Calculated properties

GaN, Ru_Ga, charge -1, spin 2, about Cs symmetry, nucleus: Ga with 4 N at 1.91 to 1.96 Å, 3.22 Å from the atom with the most spin, mean of 4 alike
functional: r²SCAN on HSE06 geometries
remark: the ground state is unsure
e²qQ/h for ⁶⁹Ga: -10.4 MHz
net unpaired spin inside the atomic Voronoi polyhedron: 0.017 electrons